Compound  Space group  System  Theory  Remark  Result
scandium trialuminide (Al3Sc)  Pm-3m, no. 221  free-standing (111) slab, 0.71 nm thick,, 3 atomic layers, with 3.5 O atoms/nm² adsorbed in an ordered layer on the top face, 300 K, current along [10-1]  r²SCAN  not checked against measurements  G_ball/W 3.06 G₀/nm; area-normalized ballistic conductance 0.335 ×10¹⁵ S/m²; ballistic conductance per unit area relative to bulk 0.586; relative conductivity σ/σ_bulk (constant-τ approximation, same τ for both) 0.253
gaseous IrI2⁺  -  triplet, cation of: iridium diiodide  PBE0-D3(BJ)//ωB97X-D3(BJ)  the singlet is spin-contaminated, so the true gap is probably about twice this; a ground state's spin is unsure  singlet–triplet electronic energy gap (ES − ET) 0.18 eV
the reaction Rh(cyclo[CH2CHCHCHCHCH])(MeCp)* → Rh(MeCp)* + cyclo[CH2CHCHCHCHCH]* on Rh(111)  -  -  harmonic transition-state theory on RPBE//rev-vdW-DF2  the barrier may be too low, as DFT didn't follow the whole path; the barrier may be far too high, as the path may not begin at the reactant's lowest pose  base-10 logarithm of the forward reaction rate constant in s⁻¹ at 200 °C 7.2; base-10 logarithm of the forward reaction rate constant in s⁻¹ at 300 °C 8.2; base-10 logarithm of the forward reaction rate constant in s⁻¹ at 400 °C 8.9; log10 kb (s⁻¹ per site, unit coverages) at 300 °C -3.1
cyclo[C(CH2CH3)CH2CH2CH2CHCH]* on Ru(0001)  -  -  rev-vdW-DF2  -  Bader net charge Q_ads -0.30 e; change in work function due to adsorption of one adsorbate per 1.02 nm² -1.25 eV; harmonic ν_max of the adsorbate 3019 cm-1
amorphous In-Ga-Zn-O (In:Ga:Zn = 1:4:1)  -  O atom (bonded to 3 Ga at 1.79 to 2.08 Å), defect-free, quenched sample 1  r²SCAN  such values missed their lab check; a learned potential made the glass  oxygen-17 quadrupolar coupling C_Q 4.33 MHz; quadrupolar asymmetry parameter ηQ 0.76
single gas-phase pair of neutral Zr and Pt atoms  -  lowest electronic state found, head-on collision, by centre-of-mass energy  scalar-relativistic ωB97M-V  not checked against measurements  closest-approach distance at 300 eV 0.954 Å; closest-approach distance at 1000 eV 0.720 Å; closest-approach distance at 3000 eV 0.527 Å
tin in place of indium plus added hydrogen close to where amorphous Al2O3 meets the (001) surface of bixbyite-phase In2O3  -  0.9 Å into the bixbyite In2O3 from interface 1  HSE  one site in one model; one charge is only metastable; this method missed its lab check  E(+2/0) − EV in bixbyite In2O3 3.35 eV
SiHCH3* → CH3* + SiH* over the Si-terminated (011) facet of IrSi (b < a < c)  -  -  rev-vdW-DF2  not checked against measurements  reaction energy at infinite separation of the adsorbed species 0.04 eV
tantalum mononitride (TaN)  P-6m2, no. 187  WC-type structure, under a constant hydrostatic pressure of 8 GPa, in tension along [0001], other stresses relaxed, stress and strain counted from the hydrostatic state  RPBE  past the first instability in r2SCAN  true stress σ at a tensile strain of 32.5% 115.6 GPa; true stress σ at a tensile strain of 35% 113.9 GPa; true stress σ at a tensile strain of 37.5% 111.0 GPa
monoclinic hafnia  -  C_{i} defect, charge -1, spin 1/2, about C1 symmetry, nucleus: O with 3 Hf at 2.03 to 2.15 Å, 2.65 Å from the atom with the most spin  PBEsol on HSE06 geometries  this charge is never the stable one  ¹⁷O isotropic hyperfine coupling constant -11.4 MHz; axial component of the ¹⁷O hyperfine tensor, (A∥ − A_iso)/2 -6.19 MHz; e²qQ/h for ¹⁷O 0.76 MHz; ∫(ρ↑ − ρ↓) dV over the atom's Voronoi cell 0.041 electrons
free-standing (001) slab of monoclinic (P21/c) ZrO2 with 6 cation layers  -  with 2 HF taken up on each face per 27 Å² cell  r²SCAN+rVV10  not checked against measurements  average bond distance of surface fluorine coordinated by 1 cation 1.98 Å; avg. Bader charge of surface F (1-fold cation-coordinated) -0.74 e; mean bond length of surface fluorine with 2 cation neighbours 2.10 Å; mean Bader charge qB of μ_2-F at the surface -0.79 e; mean bond length of surface oxygen with 3 cation neighbours 2.11 Å; mean Bader charge qB of μ_3-O at the surface -1.31 e
gas-phase dissociative ionization e⁻ + CuH(acac) → Cu(acac) + H⁺ + 2 e⁻  -  acac: acetylacetonato  PBE0-D3(BJ)//ωB97X-D3(BJ)  not checked against measurements  0 K thermochemical limit for the reaction 15.58 eV
Si–Ge bond cleavage by aqueous OH⁻ in Si(OSiH3)3-GeH3 (a cluster model of SiGe beneath its native oxide)  -  3 further explicit waters, etchant at 1 mol/L, associative path  ωB97M-V/SMD//B3LYP-D4  this method missed its lab check  electronic energy of the entrance-channel complex relative to the separated-reactant asymptote -30.2 kJ mol⁻¹; electronic energy of the Si–O bond-forming first transition state with respect to the separated reactants -35.1 kJ mol⁻¹; electronic energy of formation of the first intermediate (adduct) from the isolated reactants -88.3 kJ mol⁻¹; ΔE(TS2, Si–Ge cleavage) relative to separated reactants -73.9 kJ mol⁻¹; electronic energy change from the isolated reactants to the second intermediate (bond cleaved, center bearing a new group) -115.3 kJ mol⁻¹; TS3 electronic energy (H transfer, vs. free reactants) -87.9 kJ mol⁻¹
2H-tungsten disulphide  -  Ce_{W} defect  r²SCAN+rVV10  -  Bader charge of the Ce atom in charge state -1 1.61 e; Bader charge of the Ce atom in charge state -2 1.57 e
methylated amorphous SiO2 with 2.8 Si-CH3/nm² and 1.4 OH/nm² (model of SiOCH)  -  reaction O-H* + MoO2Cl2 → O-MoO2Cl* + HCl at a full inhibitor layer of acetic acid (bound by AcOH + OH* → C2H3O2* + H2O; 0.7 per nm²), 1.45 nm² cell, gas at 10 Pa  transition-state theory on ωB97M-V//r²SCAN+rVV10  not checked against measurements; one patch of a glass that a learned potential made; the slab may have a lower form; with estimated vibrations  log₁₀ of the net reaction rate per surface site (s⁻¹) at 250 °C, side reactions ignored -6.7; log₁₀ of the net reaction rate per surface site (s⁻¹) at 400 °C, side reactions ignored -5.2; log₁₀ of the net reaction rate per surface site (s⁻¹) at 550 °C, side reactions ignored -4.2
amorphous Al2O3 with 7.2 OH per nm²  -  surface O atom (bonded to H and 2 Al; donating an H bond to Cl; 2.4 Å below the adsorbate-free surface's top heavy atom) beside intact adsorbed Si(nPr)Cl3, coverage 0.90 per nm²  PBEsol ΔSCF on r²SCAN+rVV10 geometries  its lab check passed, but had no case like this; one small patch, and a learned potential made the glass; the surface is metastable, as it has a lower form; at best metastable, as a reacted form is lower; a bond of the surface opens  O 1s core-level binding energy (CLBE, from the surface's pre-adsorption vacuum level, aligned to one measured peak) 538.11 eV; O 1s core-level shift with respect to the substrate line 2.07 eV
4H-silicon carbide  P63mc, no. 186  Fe_{Si} defect, 4H polytype, hexagonal (h) Si site, neutral, averaged over directions  PBEsol (partly with r²SCAN force constants) + T-matrix and Boltzmann transport  the same calculation in r2SCAN missed its lab check; from a small supercell, whose images affect the defect strongly  phonon thermal conductivity at 300 K and a defect density of 1 × 10¹⁷ cm⁻³ 425 W/mK; kL (300 K, defect conc. 1e18 cm⁻³) 419 W/mK; kL (300 K, defect conc. 1e19 cm⁻³) 373 W/mK; κph (T = 300 K, N_def = 1 × 10²⁰ cm⁻³) 237 W/mK; κL at 300 K with 1 × 10²¹ defects/cm³ 110 W/mK
Hf(OMe)4 adsorbed on TiN(111), with a full layer of NH in the places of the next N  -  coverage 1.08 per nm², intact  vdW-DF2  not checked against measurements; an idealized termination; counts from the monomer, though the vapour can be largely dimers  E_slab+ads − E_slab − E_ads,free -0.35 eV
amorphous gallium zinc oxide with an atomic Ga:Zn ratio of 1:5  -  O atom (bonded to 1 Ga and 3 Zn at 1.83 to 2.06 Å), defect-free, quenched sample 2  r²SCAN with semicore states  such values missed their lab check; a learned potential made the glass  oxygen-17 quadrupolar coupling C_Q -2.75 MHz
zincblende boron nitride  -  C_{B}–H_{i} complex, in its lowest form at each charge  DD-r²SCAN  not checked against measurements  minimum principal component of the elastic dipole tensor, charge state +1, Fermi level at the valence band maximum (positive for expansion) 0.2 eV; median eigenvalue of Pij for q = +1 and EF = Ev (positive = lattice expansion) 0.2 eV; largest elastic dipole eigenvalue at charge +1, Fermi energy at the valence-band maximum (positive if the lattice expands) 31.4 eV
gaseous Rh(PF3)⁻  -  singlet, anion of: (trifluorophosphine)rhodium  ωB97M-V//ωB97X-D3(BJ)  -  singlet–triplet electronic energy gap (ET − ES) 0.52 eV
single Cu adatom at an Ge-substituted close-packed step of Cu(100), with every second edge atom replaced by Ge  -  -  transition-state theory on RPBE with r²SCAN+rVV10's prefactor  the same calculation in r2SCAN+rVV10 missed its lab check on barriers; the added element's arrangement is assumed; the prefactor is assumed, and may be tenfold off  step-down rate per path via exchange with a step-edge atom at 25 °C 5.2e+07 s⁻¹; step-down rate per path via exchange with a step-edge atom at 100 °C 4.9e+08 s⁻¹; step-down rate per path via exchange with a step-edge atom at 250 °C 6.3e+09 s⁻¹; step-down rate per path via exchange with a step-edge atom at 400 °C 2.6e+10 s⁻¹
ferromagnetic Ni(111) with one Ni atom at a depth of 2.0 Å replaced by O  -  O relaxes off the site  rev-vdW-DF2  this method missed its lab check on pure metals; metastable, as the impurity lies over 1 eV lower away from the site  ΔE_subst with H2O(g) → O + H2(g) as the O source and ferromagnetic Ni(s) as the Ni sink 2.80 eV; segregation energy E_seg with respect to the same type of site at a depth of 4.0 Å (negative if this site is favoured) -0.21 eV
Pca2_1 Hf0.5Zr0.5O2:(Y,Gd) with 6.25% Y and 6.25% Gd on the cation sublattice and 3.12% charge-compensating V_O on the O sublattice  -  stress-free, one quasi-random Hf14Zr14Y2Gd2O62 cell, single domain, axis 1 the long one and 3 along the polarization as counted from fluorite  r²SCAN  not checked against measurements  elastic tensor component C11 321 GPa; elastic tensor component C22 372 GPa; elastic tensor component C33 377 GPa; elastic tensor component C23 129 GPa; elastic tensor component C13 108 GPa; elastic tensor component C12 137 GPa